Simulation summary

crystal & space group & case & theory & remark & result \\
\hline
Zr$_2$TiGe$_2$ & P4/mbm & using the Zr$_2$TiSi$_2$ cell parameters & DFT-PBEsol & - & density of states within about 0.2 eV of the Fermi level 0.985 states/eV per atom \\
Hf$_2$VPt & P4/mmm & - & BEEF-vdW & doubtful: differences from other cells or methods may come from unequal k-meshes, smearings or other settings & elastic constant C44 73.62 GPa \\
InGeP & P3m1 & +1.5% biaxial strain parallel to (0001) & SG4 & - & volume 25.0 Å³/atom \\
PbGe$_3$O$_8$ & C2/m & - & SCAN & - & mean electron effective mass 0.18 m_e \\
Nb$_3$TiC$_2$Sn$_2$ & P3m1 & - & r²SCAN+SOC & - & volume 15.7 Å³/atom \\
Ti$_4$Ni$_4$GeSi$_3$ & Pm & uniaxially strained by +1% along [100] & DFT-PBEsol & - & volume 13.0 Å³/atom \\
Sc3BN4 & P-6m2 & - & DFT-HSE06 & - & theoretical smallest direct gap 1.402 eV \\
ZrPo & P63/mmc & +1% uniaxial strain along [1-100] & MS1 & doubtful & mean Fermi velocity 3.773 10⁵ m/s \\
Ni$_7$Cu$_2$ & P$\bar{3}$1m & - & DFT-r2SCAN & without LO-TO splitting & highest zone-center phonon frequency 271 cm-1 \\
RaMoF$_6$ & R$\bar{3}$m & (11$\bar{2}$0) plane strained biaxially by +2%, remaining dimensions unchanged & r²SCANh & - & net magnetic moment 0.25 μB/atom \\
Na$_3$TaF$_8$ & C2/c & +1% biaxial strain parallel to (100) & GW (G0W0@PBE) & - & theoretical smallest direct gap 9.078 eV \\
AuCu$_3$Sn$_4$ & P$\bar{3}$m1 & uniaxially strained by +1% along [11$\bar{2}$0] & DFT-r2SCAN & - & lattice constant a 4.187 Å; lattice constant c 10.29 Å; density 9.089 g/cm³; mean distance to the nearest neighbour 2.619 Å; shortest distance from Sn to its first shell of neighbours 2.701 Å; longest distance from Sn to its first shell of neighbours 2.842 Å \\